Computed values

Formula	Space group	Method	V/N [A^3/atom]
Mo₃TaTi₂	Cmm2	EAM (force field)	17
Nb6Mo3W	Amm2	PET-OMAD-S (machine-learned potential)	17